Calculated properties

Si: the Si(001) surface with 1 B, 1 Cl and 2 H added, structure 3719a4
functional: PBEsol
energy from the start: 0.24 eV